* adlayer of RuCp on Al-terminated RuAl(100), supercell area of 1.07 nm²: rev-vdW-DF2 (remark: at best metastable in rev-vdW-DF2; a forced packing, past saturation) eΦ at an adsorbate coverage of 4.7 per nm² 4.07 eV, average net Bader charge on each adsorbate at 4.7 nm^-2 -1.31 e
* Br adsorbed on clean Cu(100), coverage 11.8 nm⁻², 1.01 nm² supercell: r2SCAN+rVV10 (remark: a rebuilt layer, which a real surface needn't reach; this method missed its lab check on level shifts) electronic work function 5.98 eV, Δφ vs. the unmodified surface 1.39 eV
* cobalt disilicide [Fm-3m], freestanding 0.61-nm-thick (111)-oriented thin film, 6 atomic layers thick, Si surface and Co subsurface layers on each side, 0.77 Å apart before relaxation: PBEsol on rescaled r2SCAN geometries (remark: this method missed its lab check on elements' work functions) electron work function 5.21 eV
* Ta [Im-3m], free-standing 1.24 nm diameter [111] nanowire, 19 atoms per repeat: PBEsol on rescaled r2SCAN geometries (remark: this method missed its lab check on elements' work functions) electron work function 4.29 eV
* bare (110) face of molybdenum, full inhibitor layer of tris(dimethylamino)(methyl)silane (bound by SiMe(NMe2)3 → SiC5H15N2* + C2H6N*), 1.3 molecules per nm² in a 1.54 nm² surface cell: r2SCAN+rVV10 vacuum level relative to the Fermi level, E_vac − EF 2.78 eV
* O adsorbed on clean Al(100), coverage 18.9 nm⁻², 1.27 nm² supercell: r2SCAN+rVV10 (remark: a rebuilt layer, which a real surface needn't reach; this method missed its lab check on level shifts) electronic work function 3.54 eV, Δφ vs. the unmodified surface -0.88 eV
* NH2 overlayer on Ir(211), supercell area of 1.09 nm²: rev-vdW-DF2 eΦ at an adsorbate coverage of 0.9 per nm² 4.97 eV, average net Bader charge on each adsorbate at 0.9 nm^-2 -0.22 e, eΦ at an adsorbate coverage of 3.7 per nm² 3.51 eV, average net Bader charge on each adsorbate at 3.7 nm^-2 -0.26 e, eΦ at an adsorbate coverage of 5.5 per nm² 2.81 eV, average net Bader charge on each adsorbate at 5.5 nm^-2 -0.28 e
* an adlayer of CH3C on Ru(10-11), 0.93 nm² cell: rev-vdW-DF2 eΦ at an adsorbate coverage of 8.6 per nm² 3.71 eV, average net Bader charge on each adsorbate at 8.6 nm^-2 -0.48 e, eΦ at an adsorbate coverage of 9.7 per nm² 3.57 eV, average net Bader charge on each adsorbate at 9.7 nm^-2 -0.45 e, eΦ at an adsorbate coverage of 10.8 per nm² 3.52 eV, average net Bader charge on each adsorbate at 10.8 nm^-2 -0.44 e
* initially bare NiSi(010) surface (Pnma, shortest axis b) at an adsorbed Cl coverage of 7.1 nm⁻², 1.13 nm² supercell: rev-vdW-DF2//r2SCAN+rVV10 (remark: a rebuilt layer, which a real surface needn't reach; the starting surface has a lower form) electronic work function 5.49 eV, Δφ vs. the unmodified surface 0.62 eV
* molybdenum disilicide [I4/mmm], freestanding 1.17-nm-thick (001)-oriented thin film, 9 atomic layers thick, Si surface and Mo subsurface layers on each side, 1.29 Å apart before relaxation: RPBE on rescaled r2SCAN geometries (remark: this method missed its lab check on elements' work functions) electron work function 4.38 eV
* titanium aluminide [P4/mmm], freestanding 0.46-nm-thick (111)-oriented thin film, 2-atomic-layer film, indexed in the four-atom cell setting: r2SCAN (remark: this method missed its lab check on elements' work functions; magnetic here, unlike the bulk, perhaps spuriously) electron work function 4.22 eV
* cobalt [Fm-3m], freestanding 0.8-nm-thick (111)-oriented thin film, 4-layer slab: RPBE on rescaled PBEsol geometries (remark: this method missed its lab check on elements' work functions) electron work function 4.78 eV
* adlayer of iPr-dad on Al/Co-terminated CoAl(110), 1.6 nm² cell, iPr-dad: 1,4-diisopropyl-1,4-diazabutadiene: rev-vdW-DF2 (remark: a forced packing, past saturation) eΦ at an adsorbate coverage of 2.5 per nm² 3.09 eV, average net Bader charge on each adsorbate at 2.5 nm^-2 -1.64 e
* an adlayer of CH2CHCH2 on Si-terminated IrSi(011) (axes b < a < c), 1.57 nm² cell: rev-vdW-DF2 (remark: lies above a mixture of thinner and denser layers in rev-vdW-DF2) eΦ at an adsorbate coverage of 4.4 per nm² 4.07 eV, average net Bader charge on each adsorbate at 4.4 nm^-2 -0.83 e
* adlayer of CoCp on Co/Si-terminated CoSi(100), supercell area of 1.17 nm²: rev-vdW-DF2 eΦ at an adsorbate coverage of 3.4 per nm² 4.04 eV, average net Bader charge on each adsorbate at 3.4 nm^-2 -0.30 e, eΦ at an adsorbate coverage of 4.3 per nm² 3.89 eV, average net Bader charge on each adsorbate at 4.3 nm^-2 -0.28 e
* a rearranged form of bare C54-TiSi2(001), after adsorbing 0.6 Cl per nm², 1.57 nm² cell: r2SCAN+rVV10 (remark: a rebuilt layer, which a real surface needn't reach) electronic work function 4.59 eV, Δφ vs. the unmodified surface 0.09 eV
* copper dialuminide [I4/mcm], isolated [110] wire in vacuum, 1.48 nm in diameter,, 102 atoms per unit cell, composition Al68Cu34: RPBE on rescaled r2SCAN geometries (remark: this method missed its lab check on elements' work functions) electron work function 4.15 eV
* Rh(211) with an adlayer of F atoms, supercell area of 1.07 nm²: rev-vdW-DF2 (remark: the surface itself rearranges; may be far too high, as forms that rebuild the surface were set aside) eΦ at an adsorbate coverage of 22.5 per nm² 8.67 eV, average net Bader charge on each adsorbate at 22.5 nm^-2 -0.50 e
* Sn adatom on substrate-free graphene with a 5/7-ring tilt grain boundary of misorientation 21.8°, adatom at its adsorption site, supercell with 96 sheet atoms: r2SCAN+rVV10 work function on the side with the atom 4.06 eV
* NH3(ads) layer on TiSi(210) (Si-term., b < c < a), supercell area of 0.97 nm²: rev-vdW-DF2 eΦ at an adsorbate coverage of 4.1 per nm² 2.22 eV, average net Bader charge on each adsorbate at 4.1 nm^-2 -0.02 e, eΦ at an adsorbate coverage of 5.1 per nm² 2.15 eV, average net Bader charge on each adsorbate at 5.1 nm^-2 -0.05 e, eΦ at an adsorbate coverage of 6.2 per nm² 2.13 eV, average net Bader charge on each adsorbate at 6.2 nm^-2 -0.07 e
* an adlayer of SiH on Si-terminated PtSi(011) (axes b < a < c), 1.58 nm² cell: rev-vdW-DF2 eΦ at an adsorbate coverage of 7.6 per nm² 4.60 eV, average net Bader charge on each adsorbate at 7.6 nm^-2 0.24 e, eΦ at an adsorbate coverage of 10.1 per nm² 4.69 eV, average net Bader charge on each adsorbate at 10.1 nm^-2 0.19 e, eΦ at an adsorbate coverage of 11.4 per nm² 4.55 eV, average net Bader charge on each adsorbate at 11.4 nm^-2 0.19 e
* pseudomorphic Pd on TiN(111), with a full layer of O in the places of the next N, 2 monolayers: r2SCAN+rVV10 (remark: an idealized termination) work function, φ 5.22 eV, nearest-neighbor distance from the first layer to substrate O 2.18 angstrom, Bader charge per atom in the first layer 0.17 e, magnitude of the Hirshfeld spin population N↑ − N↓ per atom in the top layer 0.44 μ_B, d-band center of the topmost atomic layer (EF = 0) -1.63 eV
* Ru(0001) surface covered by disordered RuO2 with 3.8 OH/nm² (Ru native-oxide model), inhibitor layer of aniline (bound by aniline + OH* → C6H6N* + H2O), 0.6 molecules per nm² in a 1.57 nm² surface cell: r2SCAN+rVV10 (remark: one patch of a glass that a learned potential made; sensitive to the site) vacuum level relative to the Fermi level, E_vac − EF 5.19 eV
* initially bare TiN(100), after adsorbing 22.4 H per nm², 0.71 nm² cell: r2SCAN+rVV10 (remark: a rebuilt layer, which a real surface needn't reach) electronic work function 2.48 eV, Δφ vs. the unmodified surface -0.32 eV
* nickel monoaluminide [Pm-3m], isolated [111] wire in vacuum, 0.65 nm in diameter,, 14 atoms per unit cell, composition Al7Ni7: PBEsol on rescaled r2SCAN geometries (remark: this method missed its lab check on elements' work functions) electron work function 4.43 eV
* an adlayer of NO on Si-terminated TaSi2(10-12), 1.53 nm² cell: rev-vdW-DF2 (remark: the surface itself rearranges; at best metastable in rev-vdW-DF2; a forced packing, past saturation) eΦ at an adsorbate coverage of 10.5 per nm² 5.92 eV, average net Bader charge on each adsorbate at 10.5 nm^-2 -1.43 e
* Al3Ti [I4/mmm], free-standing 0.46 nm thick (112) film, D022 structure, 2 atomic layers: r2SCAN (remark: this method missed its lab check on elements' work functions; magnetic here, unlike the bulk, perhaps spuriously) electron work function 4.18 eV
* nickel disilicide [Fm-3m], freestanding 0.38-nm-thick (110)-oriented thin film, 2-layer slab: RPBE on rescaled r2SCAN geometries (remark: this method missed its lab check on elements' work functions) electron work function 4.36 eV
* tantalum arsenide [I41md], isolated [110] wire in vacuum, 1.28 nm in diameter,, 36 atoms per unit cell, composition Ta18As18: RPBE on rescaled r2SCAN geometries (remark: this method missed its lab check on elements' work functions; partly reconstructed from the ideal cut) electron work function 4.31 eV
* Cl adsorbed on clean Pd(110), coverage 1.2 nm⁻², 0.86 nm² supercell: rev-vdW-DF2//r2SCAN+rVV10 (remark: its electronic state is in doubt; r2SCAN+rVV10 missed its lab check on level shifts; r2SCAN+rVV10's magnetism here may be an artefact) electronic work function 5.36 eV, Δφ vs. the unmodified surface 0.32 eV
* pseudomorphic Os on bare TiN(100), 1 monolayer: r2SCAN+rVV10 work function, φ 4.68 eV, nearest-neighbor distance from the first layer to substrate N 1.95 angstrom, Bader charge per atom in the first layer -0.22 e, magnitude of the Hirshfeld spin population N↑ − N↓ per atom in the top layer 0.00 μ_B, d-band center of the topmost atomic layer (EF = 0) -1.16 eV
* Fe lattice-matched in-plane to an Mo(100) substrate, 2 ML thick: r2SCAN+rVV10 (remark: the slab's magnetism may be an artefact) work function, φ 3.54 eV, nearest-neighbor distance from the first layer to substrate Mo 2.68 angstrom, Bader charge per atom in the first layer -0.13 e, magnitude of the Hirshfeld spin population N↑ − N↓ per atom in the top layer 3.19 μ_B, d-band center of the topmost atomic layer (EF = 0) -1.45 eV